Computed values

InAg in P-6m2, hexagonal, +1.5% [11-20] uniaxial strain
functional: DFT (r2SCAN)
lowest optical phonon at the zone centre (negative if imaginary): 68.43 cm⁻¹

ordered PbZr0.5Ti0.5O3 in R3m, rhombohedral
functional: HSE03
calculated band gap: 3.86 eV

GeSe, sheet
functional: HSE06@PBE
calculated band gap: 1.55 eV

ordered GaSe0.5S0.5 in R3m, rhombohedral
functional: MACE-MPA-0+D3(BJ) (machine-learned potential)
volume: 23.5 Å³ per atom

AlPN2 in Pmma, orthorhombic
functional: rev-vdW-DF2
volume: 11.7 Å³ per atom

PbBiO2Cl in Cmcm, -1% biaxial strain in the (100) plane
functional: DFT (PBEsol)
static permittivity: 25.4

SnTiO3 in Amm2, at 10 GPa
functional: DFT (PBEsol)
lattice constant a: 3.798 Å
lattice constant b: 5.488 Å
lattice constant c: 5.545 Å
density: 6.165 g/cm³
mean distance to the nearest neighbour: 1.922 Å
longest distance from Sn to its first shell of neighbours: 2.466 Å

TiZr2N3 in P-3m1, trigonal
functional: DFT (r2SCAN)
density of states within about 0.2 eV of the Fermi level: 0.332 states/eV per atom